Crystal  Space group  System  Method  Remark  Emission peak if radiative (electron capture at charge 0) [eV]
GeSi3  P-4m2  vanadium (V, which isn't a vacancy) on Ge's site, an ordered alloy  r2SCAN with HSE06 band edges  such peaks were too low in GaN; this method missed its lab check on levels  0.65